CaB2O4(IV): theory against experiment

### Density
| source | value | notes |
|---|---|---|
| r2SCAN meta-GGA | 3.44 g/cm³ | calculated |
| measured | 3.426 g/cm³ | IV, high-pressure form made at 25-40 kbar |